{"formula": "monoclinic GaInO4Zn", "sg": "P2/m", "case": "W_Ga, Ga and Zn ordered in rows, charge +1, spin 1, about Cs symmetry, nucleus: W with 5 O at 1.88 to 2.14 Å, part of the defect and with the most spin", "xc": "hybrid DFT (HSE06)", "remark": "transition-metal guests' couplings missed their lab check; the orbital term is left out, and may be large; the isotropic part lacks core polarization; in a test radical the isotropic part was over 25% off the all-electron value", "¹⁸³W anisotropic HFCC (A∥ − A_iso)/2 [MHz]": 16.1}
{"formula": "SiH2CH3 on NiSi(111) with mixed Ni/Si termination and a Me-amd precoverage of 1.9 per nm²", "case": "1.54 nm² cell, Me-amd: N,N'-dimethylacetamidinate", "xc": "optB88-vdW//rev-vdW-DF2", "remark": "the same calculation in rev-vdW-DF2 missed its lab check on clean surfaces; the layer rearranges into a higher form than its reference, and a lower one may exist; the search may have missed a lower arrangement of the layer; the clean surface's cell may differ in width", "adsorption energy relative to that on the clean surface (positive = destabilized) [eV]": 0.14}
{"formula": "diffusion of the pair of substitutional S and a vacancy on Si sites in bulk fluorite NiSi2", "xc": "DFT (r2SCAN)", "remark": "not checked against measurements", "E_m [eV]": 1.56}
{"formula": "O vacancy near the SiO2/GaN interface, polar faces of GaN", "case": "1.1 Å into the amorphous SiO2 from interface 2, the N face, (000-1), of GaN against SiO2, total charge 0, reaction: Si-Si + HF → Si-F + H-Si", "xc": "RPBE + transition-state theory with a kT/h prefactor", "remark": "one path at one site in one model; more than one step, with one saddle converged; not checked against measurements", "base-10 logarithm of the zero-point-corrected forward rate in s⁻¹ at 125 °C": -11.4, "base-10 logarithm of the zero-point-corrected forward rate in s⁻¹ at 400 °C": -1.2, "common logarithm of the zero-point-corrected back-reaction rate in s⁻¹ at 125 °C": -5.4, "common logarithm of the zero-point-corrected back-reaction rate in s⁻¹ at 400 °C": 2.3}
{"formula": "cubic AsIn", "sg": "F-43m", "case": "under a constant hydrostatic tension of 2 GPa, in tension along [100], other stresses relaxed, stress and strain counted from the hydrostatic state", "xc": "DFT (r2SCAN)", "lateral strain in the [010] direction at 1% elongation [%]": -0.3, "lateral strain in the [010] direction at 2.5% elongation [%]": -0.8, "lateral strain in the [010] direction at 5% elongation [%]": -1.5, "lateral strain in the [010] direction at 7.5% elongation [%]": -2.2, "lateral strain in the [010] direction at 10% elongation [%]": -2.7, "lateral strain in the [010] direction at 12.5% elongation [%]": -3.2}
{"formula": "a free-standing (001) film of 2 cation layers cut from tetragonal (P42/nmc) HfO2", "case": "indexed on a 3.6 × 3.6 × 5.2 Å cell, with 2 H2O taken up on each face per 25 Å² cell", "xc": "r2SCAN+rVV10", "remark": "not checked against measurements; it may have no barrier to the lower form; sensitive to the arrangement of H; only metastable; the k-mesh can miss a band edge", "ionisation energy on the higher-vacuum-level side [eV]": 5.61, "ionisation potential referenced to the lower of the two faces' vacuum levels [eV]": 5.12, "electron affinity (EA) at the higher-vacuum-level face [eV]": 1.19, "electron affinity of the surface with the lower vacuum level [eV]": 0.70, "theoretical E_gap (counting any surface states) [eV]": 4.42}
{"formula": "the reaction Si3H8* → SiH3SiH2SiH2* + H* on Si-terminated tetragonal WSi2(112) precovered with 8.0 Cl per nm²", "case": "1.24 nm² cell", "xc": "r2SCAN+rVV10//rev-vdW-DF2", "remark": "the same calculation in rev-vdW-DF2 missed its lab check on clean surfaces' barriers; the layer has a lower arrangement that the search missed; the surface itself rearranges; counts from the reactant's rearranged layer; the top may be too high, as its layer is in a higher form than the reactant's; may include a further rebuilding of the surface; it binds differently on the clean surface", "transition-state energy relative to that on the clean surface, both referenced to the gas phase [eV]": 0.59}
{"formula": "a-InGaZnO (In:Ga:Zn = 2:1:2)", "case": "O atom (bonded to 3 In and 1 Ga; 3.05 Å from the defect) at an O vacancy holding two H (charge 0; as two H on metals; the missing O was bonded to 3 In and 1 Zn; nearest metals In at 2.0 Å, Zn at 2.1 Å, In at 2.2 Å, In at 2.3 Å and Zn at 3.6 Å)", "xc": "DFT (r2SCAN)", "remark": "not checked against measurements; a learned potential made the glass; with the core hole its sign may differ", "O 1s binding energy shift without final-state effects, relative to the O average in the defect-free film [eV]": 0.21, "O 1s BE shift (initial state only, same atom, defective minus pristine) [eV]": 0.07}
{"formula": "clean (111) surface of Cu", "case": "reaction Si2H6 → SiH3* + SiH3* (dissociative adsorption), 0.88 nm² cell", "xc": "r2SCAN+rVV10", "remark": "this method missed its lab check on barriers; the saddle may be that of another motion", "activation energy with respect to the adsorbed reactant [eV]": 0.09, "TS energy vs. separated reactants [eV]": -1.41, "activation energy of the reverse reaction [eV]": 0.03, "effective energy barrier (largest climb from any state to any later state on the path) [eV]": 0.09}
{"formula": "initially clean Mo(100) surface with F at a coverage of 7.6 × 10¹⁴ cm⁻²", "case": "recoil ejection of F from the surface, kick along the outward normal to the F atom, which has 2 F-Mo bonds to the surface and lies 0.01 Å below the highest atom, 0.79 nm² cell at 0 K", "xc": "DFT (r2SCAN)", "mean length of its F–Mo bonds with the surface prior to the kick [Å]": 2.12, "net Bader charge of the kicked fluorine atom prior to recoil [e]": -0.67, "mean Bader charge on the bonded Mo neighbors before the kick [e]": 0.43}
{"formula": "a-SiO2 (4.1 OH/nm²)", "case": "etch step (*O)3SiF + HBr(g) → (*O)2SiBrF + *OH (HBr breaking the Si-O back bond), at the Si that starts bonded to F at 1.58, O at 1.60, O at 1.61 and O at 1.63 Å, whose 1.63 Å bond breaks, 1.45 nm² cell", "xc": "RPBE//r2SCAN+rVV10", "remark": "not checked against measurements; one patch of a glass that a learned potential made; one site of one small amorphous model; the reference surface relaxed to a lower form; the surface is metastable, as it has a lower form", "energy change on adsorption of the intact reactant (negative if bound) [eV]": 0.21, "reaction energy from separated reactants to product [eV]": -0.53, "relative energy of the product at the best site found (separated reactants as zero) [eV]": -0.69}
{"formula": "HI* → H* + I* on CO-precovered Ru(0001) (9.8 CO/nm²)", "case": "1.02 nm² cell", "xc": "rev-vdW-DF2", "remark": "the saddle is mainly another motion than the bond's breaking", "iodine-hydrogen distance in the activated complex (bond being broken) [Å]": 1.72, "transition-state imaginary-mode wavenumber with immobile slab atoms, sign dropped [1/cm]": 355, "q_Bader(ads) at the TS [e]": 0.33, "ZPE correction to the forward barrier [eV]": -0.04}
{"formula": "wurtzite GaN", "sg": "P63mc", "case": "F on N's site next to F on N's site, charge +1, spin 1/2, about C1 symmetry, nucleus: Ga with 3 N at 1.93 to 1.96 Å, 3.09 Å from the atom with the most spin", "xc": "PBEsol on HSE06 geometries", "remark": "this charge is never the stable one; the isotropic part lacks core polarization", "Fermi contact term for ⁶⁹Ga [MHz]": 563, "axial hyperfine coupling constant b of ⁶⁹Ga (with A∥ = a + 2b) [MHz]": 27.1}
{"formula": "clean (110) face of GaAs", "case": "reaction CBr4(g) → CBr3* + Br* (dissociative adsorption; CBr3 goes to the As atom and Br to the Ga atom) at two top atoms that face each other across a trough (bare Ga and bare As), 1.35 nm² cell", "xc": "RPBE//r2SCAN+rVV10", "remark": "not checked against measurements", "energy of adsorption before reaction, with negative values for bound states [eV]": 0.41, "reaction energy relative to the separated reactants [eV]": -0.29}
{"formula": "In-Zn-O in the amorphous phase (In:Zn at. ratio 1:1)", "case": "Zn atom (bonded to 4 O; 3.78 Å from the defect) at an O vacancy (charge 0; the missing O was bonded to 1 In and 3 Zn; nearest metals In at 1.9 Å, Zn at 2.0 Å, Zn at 2.3 Å, Zn at 2.4 Å and In at 2.9 Å)", "xc": "DFT (r2SCAN)", "remark": "not checked against measurements; a learned potential made the glass; it may ionize in a larger cell; with the core hole its sign may differ", "Zn 1s binding energy shift without final-state effects, relative to the Zn average in the defect-free film [eV]": -0.41, "Zn 1s BE shift (initial state only, same atom, defective minus pristine) [eV]": 0.01}
{"formula": "wurtzite OZn", "case": "Ru_Zn, net spin 0 μB at charge +2 and 1 μB at charge +1, in a metastable form at charge +1", "xc": "r2SCAN + one-dimensional multiphonon theory with HSE06 coupling", "remark": "a lower electronic state was found; from an extrapolated curve; other routes probably dominate; such values missed their lab check badly, and real capture can be far faster", "σ_n (direct multiphonon, 300 K, q = +2) [cm²]": 2.2e-16}
{"formula": "reactant complex of the gas-phase ligand exchange Sc(Me-amd)Cp2 + AlH3 → ScH(Me-amd)Cp + AlH2Cp", "case": "singlet; Me-amd: N,N'-dimethylacetamidinate", "xc": "ωB97X-D3(BJ)", "Al–C distance (bond formed in the reaction) [Å]": 3.56, "Mayer bond order of the Al–C bond formed in the reaction": 0.00}
{"formula": "manganese substituted on a Si site at the CSL interface between C54-type TiSi2(001) and Ta-terminated WC-type TaN(0001)", "case": "substituting on the most compressed Si site, one solute atom per 1.38 nm², matched at 7:19 surface cells, rotated by 4.2°, TaN strained by -1.2% and -1.8%, with a the shortest axis and c the longest", "xc": "DFT (r2SCAN)", "remark": "not checked against measurements; an idealized interface, with no sites tried inside the TaN; may depend strongly on the coverage; the host has moments that may be an artifact", "segregation energy relative to a substitutional site in bulk TiSi2 (negative = favorable segregation) [eV]": -0.13}
{"formula": "reaction of [WO(OH)3(H2O)2] with C2H4O2 in water to give [WO(C2H3O2)(OH)2(H2O)2] and H2O", "case": "ligand, in any protonation state: acetate", "xc": "ωB97M-V/C-PCM//B3LYP-D4 with no outer waters", "remark": "not checked against measurements, and ωB97M-V/SMD's mean absolute error on binding constants is 9.3 log units", "logarithmic equilibrium constant log K at 25 °C": 3.1}
{"formula": "diamond-cubic Ge", "sg": "Fd-3m", "case": "nearest-neighbor As_Ge–V_Ge pair, net spin 1 μB at charge 0 and 0 μB at charge -1", "xc": "hybrid DFT (HSE06)", "remark": "the spin is unsure; depends on the cell's size; such values missed their lab check", "PL band width W(0 K) for electron capture by the 0 state [eV]": 0.08, "FWHM at 0 K of the luminescence from hole capture by a centre of charge -1 [eV]": 0.05}
{"formula": "hexagonal CMo", "sg": "P-6m2", "case": "Ge_Mo", "xc": "optB86b-vdW on r2SCAN geometries", "remark": "not checked against measurements", "Ge impurity formation energy, referenced to bulk Ge and bulk Mo [eV]": 5.03}
{"formula": "cubic RuSi", "sg": "Pm-3m", "case": "Sc_Si", "xc": "DFT (r2SCAN)", "partial charge on scandium from Bader analysis [e]": 1.47, "magnetic moment on the Sc atom [μ_B]": 0, "relaxation volume ΔV_rel [Å^3]": 5.3, "nearest Sc–Ru separation [Å]": 2.61, "nearest Sc–Si separation [Å]": 2.90}
{"formula": "alpha-Al2O3", "sg": "R-3c", "case": "Ga on Al's site next to Si on Al's site, in its lowest form at each charge", "xc": "DFT (r2SCAN)", "remark": "not checked against measurements", "ΔV_rel (q = +1, E_F = E_V) [Å^3]": 0.4, "relaxation volume in charge state +1 with the Fermi level at the conduction band minimum [Å^3]": 8.4, "strain derivative of the defect formation energy, dE_f/dε, for biaxial tension in the (001) plane, q = +1, E_F at the VBM [meV/%]": 69, "strain derivative of the defect formation energy for uniaxial stress along [100] (tensile strain positive), charge state +1, E_F at the VBM, minimum over defect orientations [meV/%]": 21, "max. dE_f/dε over orientations (uniaxial stress ∥ [100], tensile ε > 0, q = +1, E_F = E_VBM) [meV/%]": 28}
{"formula": "additional silver atom in the amorphous HfO2 matrix", "case": "charge +1, Fermi level at mid-gap, mean over cells' lowest sites", "xc": "DD-PBE0 on r2SCAN geometries", "remark": "not checked against measurements; a learned potential made the glass; the glass settled further in some cells", "E_sol (ref. free Ag atom) [eV]": -1.13}
{"formula": "3C-SiC:B (F-43m, 1.56% of Si sites, [B] = 7.6×10²⁰ cm⁻³)", "case": "periodic array of neutral dopants, at the undoped r2SCAN lattice, no spin-orbit coupling", "xc": "HSE06 on r2SCAN geometries", "remark": "not checked against measurements", "impurity potential seen by holes 0.14 eV from E_V at a crystal momentum transfer of 0.62 Å⁻¹ (rms matrix element × V_cell) [eV Å³]": 22}
{"formula": "interstitial O near the interface of SiO2 on Si3N4", "case": "5.8 Å into the amorphous SiO2 from interface 1, bonded to 1 O + 1 Si at charge 0, bonded to 2 Si at charge -2", "xc": "TASK", "remark": "one site in one model; one charge is only metastable; the defect moves or rebonds away from this site; its depth differs with its charge; the same calculation in HSE06 missed its lab check", "(0/-2) charge transition level above the VBM of amorphous Si3N4 [eV]": -0.34, "(-1/-2) charge transition level above the VBM of amorphous Si3N4 [eV]": -0.98}
{"formula": "bare Ga2O3(010) in its β phase", "case": "ordered monolayer of the amine C18H39N (R-NH2 → RNH2*, R = octadecyl)", "xc": "BEEF-vdW on rev-vdW-DF2 geometries", "remark": "not checked against measurements; the uncoated surface has a lower, rebuilt form; a small difference, which magnifies errors; at one density or more, includes a rearrangement of the surface", "differential reaction energy per molecule from 1.46 to 2.91 molecules/nm² (negative = favorable) [eV]": -2.3, "differential reaction energy per molecule from 2.91 to 4.37 molecules/nm² (negative = favorable) [eV]": -1.9}
{"formula": "Cl-terminated Si0.5Ge0.5(100)-(2×1) (one Cl per dimer atom)", "case": "surface Ge atom (bonded to H and 3 Si; 2.0 Å below the adsorbate-free surface's top heavy atom) beside reacted trisilylamine (split into ClH8NSi3 (with Cl from the slab, with no bond to the surface) and H (on Ge)), coverage 0.82 per nm²", "xc": "r2SCAN ΔSCF on r2SCAN+rVV10 geometries", "remark": "its lab check passed, but had no case like this; one random arrangement of the alloy; a 3p hole stands in for the 3d one; other products may be lower", "Ge 3d5/2 core-level binding energy (CLBE, from the surface's pre-adsorption vacuum level, aligned to one measured peak) [eV]": 35.10, "E_B(Ge 3d5/2) − E_B(substrate Ge 3d5/2) [eV]": 0.12, "Ge 3d5/2 BE shift from the substrate line (initial-state part only) [eV]": -0.12, "Ge 3d5/2 XPS shift due to final-state effects, measured from the substrate's own peak [eV]": 0.24}
{"formula": "the aqueous cleavage of the Si-C bond of SiF3-C≡CH (a cluster model of a low-k film, as made or after a plasma) by OH⁻", "case": "3 further explicit waters, etchant at 1 mol/L, associative path", "xc": "PBE0-D3(BJ)/SMD//B3LYP-D4", "remark": "this method missed its lab check; the change with temperature is unreliable", "log10 of the Eyring rate constant per bond (s⁻¹) at 80 °C and 1 M etchant": 0.3}
{"formula": "orthorhombic P", "sg": "Cmce", "case": "black-phosphorus-type structure, axes a < c < b, in tension along [001], other stresses relaxed", "xc": "r2SCAN+rVV10", "gap between the layers (at 0% tensile strain) [Å]": 3.223, "gap between the layers (at 1% tensile strain) [Å]": 3.233, "gap between the layers (at 2.5% tensile strain) [Å]": 3.247, "gap between the layers (at 5% tensile strain) [Å]": 3.271, "gap between the layers (at 7.5% tensile strain) [Å]": 3.294, "gap between the layers (at 10% tensile strain) [Å]": 3.314}
{"formula": "product complex (PC) for ReF6 + N2H4 → Re(NH2NH)F5 + HF (protolysis, gas phase)", "case": "doublet", "xc": "ωB97X-D3(BJ)", "remark": "spin-contaminated", "ΔS with respect to the free reactants at 298 K and 1 bar [J/(mol K)]": -131.1, "Σq_Hirshfeld (atoms of reactant 1) [e]": -0.52, "integrated spin density on the atoms of reactant 1": 1.72}
{"formula": "SiF3 adsorbed on an IrSi(011) slab (axes b < a < c), Si-terminated and precovered with 15.3 Si per nm²", "case": "1.57 nm² cell", "xc": "optB88-vdW//rev-vdW-DF2", "remark": "the same calculation in rev-vdW-DF2 missed its lab check on clean surfaces; the surface itself rearranges; the layer is metastable", "E_form (ref. HF(g), SiH4(g), H2(g)) [eV]": -5.15, "adsorption energy relative to that on the clean surface (positive = destabilized) [eV]": 0.08}